Simulation summary

At the PBEsol level, ordered InP₀.₂As₀.₈ (space group R3m, #160) shows a ΔE_f of -0.19 eV/atom. At the PBEsol level, calcium magnesium telluride (CaMgTe₄) (space group P2₁/c, #14) shows a ΔE_f of -0.78 eV/atom. At the PBE level, Sn₃CSi (space group R3m, #160) shows a ΔE_f of 0.55 eV/atom. At the PBEsol level, PbSi₂CGe₂ (space group Imm2, #44) (remark: doubtful: it includes the strain energy of another functional's geometry) shows a ΔE_f of 0.31 eV/atom.